- Co2P2Ra (space group I4/mmm, No. 139): r2SCAN Co spin moment magnitude (with SOC) 0.56 Bohr magnetons, total spin moment (SOC included) 1.04 μB per formula unit